First-principles data

Crystal, System, Functional, Remark, Result
amorphous In-Ga-Zn oxide (In:Ga:Zn = 4:1:1), "O atom (neighbours In at 2.10 Å (which has 6 O), In at 2.11 Å (5 O), Zn at 2.14 Å (4 O), In at 2.18 Å (4 O); 2.7 Å from the defect) at an O vacancy (charge 0; the missing O was bonded to 3 In and 1 Zn; nearest metals Zn at 1.9 Å, In at 2.0 Å, In at 2.1 Å, In at 2.3 Å and In at 3.7 Å)", r2SCAN with a full core hole, such values missed their lab check; a learned potential made the glass; it may ionize in a larger cell, "O K-edge XANES onset shift (same atom, with defect minus without) -0.73 eV; shift in the center of gravity of the O K-edge absorption relative to the same atom without the defect 0.01 eV"
"InGaZnO₄ (amorphous, quench rate = 3 K/ps)", O atom (of those within 4 Å) whose 1s level changes most at an O vacancy (charge 0), LAK with a full core hole on r2SCAN geometries, such values missed their lab check; a learned potential made the glass; some sites include a lasting rearrangement of the glass, "O K-edge onset shift relative to the same atom without the defect, averaged over 16 sites -0.35 eV; defect-induced shift of the O K-edge XAS onset for the same atom (lowest of 16 sites) -0.84 eV; chemical shift of the O K absorption edge onset relative to the same atom with no defect (top of the range over 16 sites) 0.15 eV; site-to-site variation in the shift of the oxygen K-edge onset (1σ, 16 sites) 0.29 eV; ΔE_onset at the O K absorption edge (same atom, with defect minus without), mean over the 3 sites with 2 Ga + 2 Zn coordination -0.22 eV; shift of the onset of the O K-edge absorption (relative to the same atom without the defect, mean over the 5 sites where it's bonded to 1 In, 1 Ga and 1 Zn) -0.48 eV"
"amorphous mixed oxide of indium, gallium and zinc in the atomic proportions 1:1:4", "O atom (of a hydroxyl; neighbours Zn at 2.05 Å (which has 4 O), Zn at 2.05 Å (4 O), Zn at 2.15 Å (4 O); H at 0.987 Å; 0.99 Å from the defect) at interstitial H (charge +1; as a hydroxyl; nearest metals Zn at 2.5 Å, Zn at 2.5 Å, Zn at 2.6 Å, Zn at 2.7 Å and Ga at 3.2 Å)", r2SCAN with a full core hole, such values missed their lab check; a learned potential made the glass, "O K-edge XANES onset shift (same atom, with defect minus without) 1.97 eV; shift in the center of gravity of the O K-edge absorption relative to the same atom without the defect 0.67 eV"
"amorphous mixed oxide of indium, gallium and zinc in the atomic proportions 1:3:2", "O atom (neighbours Ga at 1.85 Å (which has 4 O), Ga at 1.94 Å (4 O), Ga at 1.98 Å (4 O); 2.43 Å from the defect) at an O vacancy (charge +2; the missing O was bonded to 2 In and 1 Ga; nearest metals Ga at 2.0 Å, Ga at 2.4 Å, In at 2.4 Å, In at 3.0 Å and Ga at 3.0 Å)", r2SCAN with half a core hole, such values missed their lab check; a learned potential made the glass; includes a lasting rearrangement of the glass, "O K-edge XANES onset shift (same atom, with defect minus without) 0.12 eV; shift in the center of gravity of the O K-edge absorption relative to the same atom without the defect -0.49 eV"
"amorphous mixed oxide of indium, gallium and zinc in the atomic proportions 1:1:2", "O atom (of a hydroxyl; neighbours Zn at 2.13 Å (which has 4 O), In at 2.17 Å (5 O), In at 2.39 Å (5 O); H at 1.018 Å; 1.02 Å from the defect) at interstitial H (charge +1; as a hydroxyl; nearest metals In at 2.5 Å, Zn at 2.5 Å, In at 2.7 Å, In at 2.7 Å and Zn at 2.7 Å)", r2SCAN with a full core hole, such values missed their lab check; a learned potential made the glass, "O K-edge XANES onset shift (same atom, with defect minus without) 1.83 eV; shift in the center of gravity of the O K-edge absorption relative to the same atom without the defect 0.80 eV"
"amorphous mixed oxide of indium, gallium and zinc in the atomic proportions 1:3:6", hydroxyl's O at interstitial H (charge +1), r2SCAN with half a core hole, such values missed their lab check; a learned potential made the glass; some sites aren't minima in HSE06; some sites include a lasting rearrangement of the glass, "ΔE_onset at the O K absorption edge (same atom, with defect minus without), mean over the 3 sites with 1 Ga + 1 Zn coordination 2.14 eV; ΔE_onset at the O K absorption edge (same atom, with defect minus without), mean over the 3 sites with 1 In + 2 Zn coordination 1.79 eV; shift of the onset of the O K-edge absorption (relative to the same atom without the defect, mean over the 3 sites where it's bonded to 3 Zn) 1.98 eV; mean O K-edge XAS centroid shift over 15 sites, relative to the same atom in the defect-free structure 1.36 eV; shift of the intensity-weighted mean energy of the oxygen K-edge absorption from the same atom's defect-free value, minimum over 15 sites 0.88 eV; defect-induced shift of the O K-edge XAS centroid for the same atom (highest of 15 sites) 1.62 eV"
amorphous oxide of In and Ga in the atomic ratio 1:1, "O atom (of a hydroxyl; neighbours Ga at 1.95 Å (which has 5 O), In at 2.09 Å (6 O), In at 2.49 Å (6 O); H at 0.971 Å; 0.97 Å from the defect) at interstitial H (charge +1; as a hydroxyl; nearest metals Ga at 2.5 Å, Ga at 2.6 Å, In at 2.7 Å, In at 3.0 Å and In at 3.0 Å)", r2SCAN with a full core hole, such values missed their lab check; a learned potential made the glass, "O K-edge XANES onset shift (same atom, with defect minus without) 2.52 eV; shift in the center of gravity of the O K-edge absorption relative to the same atom without the defect 1.04 eV"
"amorphous mixed oxide of indium, gallium and zinc in the atomic proportions 1:2:1", "O atom (neighbours Ga at 1.84 Å (which has 4 O), Ga at 1.92 Å (4 O), Zn at 2.03 Å (4 O); 2.14 Å from the defect) at an O vacancy (charge 0; the missing O was bonded to 1 In, 2 Ga and 1 Zn; nearest metals Ga at 1.6 Å, In at 1.7 Å, Ga at 2.1 Å, Zn at 2.5 Å and Zn at 3.6 Å)", LAK with a full core hole on r2SCAN geometries, such values missed their lab check; a learned potential made the glass, "O K-edge XANES onset shift (same atom, with defect minus without) -0.21 eV; shift in the center of gravity of the O K-edge absorption relative to the same atom without the defect -0.24 eV"
amorphous oxide of In and Ga in the atomic ratio 3:1, "O atom (of a hydroxyl; neighbours In at 2.20 Å (which has 6 O), In at 2.27 Å (6 O), In at 2.37 Å (5 O); H at 0.977 Å; 0.98 Å from the defect) at interstitial H (charge +1; as a hydroxyl; nearest metals In at 2.5 Å, In at 2.7 Å, In at 2.7 Å, In at 2.9 Å and In at 3.2 Å)", r2SCAN with half a core hole, such values missed their lab check; a learned potential made the glass, "O K-edge XANES onset shift (same atom, with defect minus without) 2.45 eV; shift in the center of gravity of the O K-edge absorption relative to the same atom without the defect 1.57 eV"
amorphous oxide of In and Zn in the atomic ratio 1:1, "O atom (neighbours Zn at 1.91 Å (which has 4 O), Zn at 1.93 Å (3 O), In at 2.19 Å (5 O), In at 2.41 Å (6 O); 3.43 Å from the defect) at an O vacancy (charge +2; the missing O was bonded to 2 In and 1 Zn; nearest metals In at 2.0 Å, In at 2.1 Å, Zn at 2.8 Å, Zn at 3.3 Å and Zn at 3.5 Å)", r2SCAN with a full core hole, such values missed their lab check; a learned potential made the glass, "O K-edge XANES onset shift (same atom, with defect minus without) 0.23 eV; shift in the center of gravity of the O K-edge absorption relative to the same atom without the defect 0.27 eV"
amorphous Ga2O3, "O atom (of a hydroxyl; neighbours Ga at 1.90 Å (which has 4 O), Ga at 2.15 Å (5 O); H at 0.970 Å; 0.97 Å from the defect) at interstitial H (charge +1; as a hydroxyl; nearest metals Ga at 2.4 Å, Ga at 2.6 Å, Ga at 2.6 Å, Ga at 3.1 Å and Ga at 3.4 Å)", r2SCAN with half a core hole, such values missed their lab check; a learned potential made the glass; includes a lasting rearrangement of the glass, "O K-edge XANES onset shift (same atom, with defect minus without) 1.97 eV; shift in the center of gravity of the O K-edge absorption relative to the same atom without the defect 0.80 eV"
amorphous oxide of In and Zn in the atomic ratio 1:3, "O atom (of a hydroxyl; neighbours Zn at 1.98 Å (which has 4 O), Zn at 2.05 Å (4 O), Zn at 2.21 Å (4 O); H at 0.969 Å; 0.97 Å from the defect) at interstitial H (charge +1; as a hydroxyl; nearest metals Zn at 2.4 Å, Zn at 2.4 Å, Zn at 2.5 Å, Zn at 2.9 Å and Zn at 2.9 Å)", r2SCAN with half a core hole, such values missed their lab check; a learned potential made the glass, "O K-edge XANES onset shift (same atom, with defect minus without) 2.38 eV; shift in the center of gravity of the O K-edge absorption relative to the same atom without the defect 1.03 eV"
"amorphous mixed oxide of indium, gallium and zinc in the atomic proportions 4:2:3", "O atom (of a hydroxyl; neighbours Zn at 2.00 Å (which has 4 O), In at 2.13 Å (6 O), In at 2.22 Å (6 O); H at 1.026 Å; 1.03 Å from the defect) at interstitial H (charge +1; as a hydroxyl; nearest metals Zn at 2.2 Å, Zn at 2.6 Å, In at 2.6 Å, In at 2.7 Å and In at 2.8 Å)", r2SCAN with a full core hole, such values missed their lab check; a learned potential made the glass, "O K-edge XANES onset shift (same atom, with defect minus without) 1.92 eV; shift in the center of gravity of the O K-edge absorption relative to the same atom without the defect 1.29 eV"
"amorphous mixed oxide of indium, gallium and zinc in the atomic proportions 3:1:1", "O atom (of a hydroxyl; neighbours In at 2.13 Å (which has 6 O), In at 2.18 Å (6 O), In at 2.25 Å (6 O); H at 0.975 Å; 0.98 Å from the defect) at interstitial H (charge +1; as a hydroxyl; nearest metals In at 2.4 Å, In at 2.5 Å, In at 2.6 Å, Ga at 3.1 Å and In at 3.1 Å)", r2SCAN with half a core hole, such values missed their lab check; a learned potential made the glass, "O K-edge XANES onset shift (same atom, with defect minus without) 2.67 eV; shift in the center of gravity of the O K-edge absorption relative to the same atom without the defect 1.53 eV"
"amorphous mixed oxide of indium, gallium and zinc in the atomic proportions 5:1:6", "O atom (neighbours In at 2.05 Å (which has 5 O), In at 2.15 Å (5 O), In at 2.31 Å (6 O), In at 2.54 Å (6 O); 2.59 Å from the defect) at an O vacancy (charge +2; the missing O was bonded to 3 In and 1 Zn; nearest metals In at 2.4 Å, In at 2.5 Å, Zn at 2.7 Å, In at 2.9 Å and Zn at 3.1 Å)", LAK with a full core hole on r2SCAN geometries, such values missed their lab check; a learned potential made the glass, "O K-edge XANES onset shift (same atom, with defect minus without) -1.34 eV; shift in the center of gravity of the O K-edge absorption relative to the same atom without the defect -0.19 eV"
"amorphous mixed oxide of indium, gallium and zinc in the atomic proportions 5:1:3", "O atom (neighbours Ga at 1.85 Å (which has 4 O), Zn at 1.97 Å (4 O), In at 2.11 Å (5 O), Zn at 2.46 Å (3 O); 3.19 Å from the defect) at an O vacancy (charge 0; the missing O was bonded to 2 In and 2 Zn; nearest metals Zn at 1.7 Å, Zn at 1.8 Å, In at 2.4 Å, In at 2.7 Å and Zn at 2.7 Å)", LAK with a full core hole on r2SCAN geometries, such values missed their lab check; a learned potential made the glass, "O K-edge XANES onset shift (same atom, with defect minus without) -0.40 eV; shift in the center of gravity of the O K-edge absorption relative to the same atom without the defect 0.01 eV"